Simulation summary

PdRh5Mn6 (Cmmm)
functional: DFT-PBEsol
net magnetic moment μ: 2.10 μ_B/atom

Pt2SnV2Se10 (Cm), atomically thin sheet, 1 ML
functional: HSE06+D3(BJ)
net magnetic moment μ: 0.13 μ_B/atom

UAsTe (P4/nmm), (100) surface plane, 10.2 Å thin film
functional: PBEsol+SOC
net magnetic moment μ: 0.50 μ_B/atom

Ni8Ir2Fe (C2/m), (110) surface plane, 6.8 Å thin film
functional: DFT-r2SCAN
net magnetic moment μ: 1.02 μ_B/atom

NbVO4 (C2/m), (110) surface plane, 11.0 Å thin film
functional: DFT-r2SCAN
net magnetic moment μ: 0.33 μ_B/atom

Co3V, film, in (0001) orientation,, roughly 14 angstroms thick
functional: optB88-vdW
remark: doubtful
net magnetic moment μ: 0.29 μ_B/atom

ordered Mn2Ga0.5Al2.5 (C2/m), (100) surface plane, 11.8 Å thin film
functional: DFT-PBEsol
net magnetic moment μ: 0.83 μ_B/atom

AgCu2Co7 (Amm2)
functional: DFT-r2SCAN
net magnetic moment μ: 1.28 μ_B/atom

ZnMn2V (P4/mmm)
functional: DFT-PBEsol
remark: doubtful
net magnetic moment μ: 0.70 μ_B/atom

CoRh (I41/amd)
functional: BLYP
net magnetic moment μ: 0.81 μ_B/atom

Ni4Co2Fe (R3m), (11-20) surface plane, 3.7 Å thin film
functional: DFT-r2SCAN
net magnetic moment μ: 1.45 μ_B/atom

SnVSSe3 (Pm), atomically thin sheet, 2-layer-thick film
functional: HSE06+D3(BJ)
net magnetic moment μ: 0.17 μ_B/atom

PtMnF6 (R-3)
functional: DFT-PBEsol
remark: not the ground state
net magnetic moment μ: 0.62 μ_B/atom

Rh3Ti2, film, in (001) orientation,, about 8 Å thick, with cobalt in place of the outermost rhodium
functional: r2SCAN+SOC
remark: doubtful
net magnetic moment μ: 0.20 μ_B/atom

CoPdNi2 (P3m1), (11-20) surface, 7.7 Å film
functional: DFT-r2SCAN
net magnetic moment μ: 0.96 μ_B/atom

Fe5Co4Ge (C2/m), (100) surface, 5.7 Å film
functional: DFT-r2SCAN
net magnetic moment μ: 2.14 μ_B/atom

NiPt5 (Cmmm)
functional: DFT-HSE06
net magnetic moment μ: 0.44 μ_B/atom

Ca4FeO5 (I4/m)
functional: PBEsol+U
net magnetic moment μ: 0.40 μ_B/atom

SnCoRh2 (I4/mmm), (100) surface plane, 8.0 Å thin film
functional: DFT-PBEsol
net magnetic moment μ: 0.56 μ_B/atom

LiNbO3-type ULiO3
functional: TASK
net magnetic moment μ: 0.20 μ_B/atom

V2Sn3Se10 (C2/m), sheet, 2 layers
functional: DFT-r2SCAN
net magnetic moment μ: 0.14 μ_B/atom

NiCo2Ta, film, in (0001) orientation,, ≈12-Å-thick layer with the outermost Co substituted by Ir, indices in the ordered crystal's lattice basis
functional: DFT-PBEsol
net magnetic moment μ: 0.07 μ_B/atom

Zn6AuCoPt8 (Cmmm)
functional: DFT-PBEsol
remark: doubtful: it relaxed to a cell whose proportions differ from the given one's by over 8%
net magnetic moment μ: 0.13 μ_B/atom

NiCo2Rh (P4mm), (110) surface plane, 5.4 Å thin film
functional: DFT-PBEsol
net magnetic moment μ: 1.25 μ_B/atom